Simulation summary

compound  case  method  mean separation of the defect's silicon atom from 3 neighbouring oxygen atoms [Å]  N-Si bond distance at the defect site [Å]
B4 ZnO  Si_Zn–N_O center, charge +1, Cs symmetry  RPBE at r2SCAN's lattice  1.693  1.691